Simulation summary

We ran HSE06 ΔSCF on r²SCAN geometries on In on Zn's site next to a vacancy of Zn in zinc-blende ZnSe (space group F-43m) (charge -1, atom: Se with 3 Zn at 2.38 to 2.39 Å, 2.3 Å from the defect) (remark: such values missed their lab check, which had only other elements) and found that its Se 3d binding energy shift with respect to the pristine bulk is -1.13 eV.